First-principles data

Task: estimate the r2SCAN+rVV10 result for one HCl molecule in borophosphosilicate glass with a 3:2:14 molar ratio of boron to phosphorus to silicon (model composition Si28B6P4O75) (transition state at the bottleneck of one simulation cell, in a ring of 5 Si, 1 B, 1 P and 7 O atoms, centered 2.22 Å from the nearest atom of the unperturbed glass, shortest contact H–O 2.19 Å) (remark: the glass is a bond-switching model; for the intact gas, which may also react with the glass).
Answer: highest harmonic frequency of the guest (host atoms fixed) 2830 1/cm, harmonic wavenumber ν̃ of the 2nd highest guest mode in a rigid glass matrix 430 1/cm, 3rd highest harmonic frequency from the guest-only partial Hessian 340 1/cm, ω_harm of the guest (4th highest mode, fixed host) 250 1/cm and ω_harm of the guest (5th highest mode, fixed host) 180 1/cm